Computed values

1. Zn3BeTe4 (space group No. 215): r2SCAN's harmonic phonons zero-point shift of the gap at a fixed lattice, with r2SCAN's phonons -54 meV, shift of the gap at 300 K at a fixed lattice, with r2SCAN's phonons -132 meV
2. Ca2CdN2 (space group No. 139): r2SCAN's harmonic phonons zero-point shift of the gap at a fixed lattice, with r2SCAN's phonons -151 meV, shift of the gap at 300 K at a fixed lattice, with r2SCAN's phonons -173 meV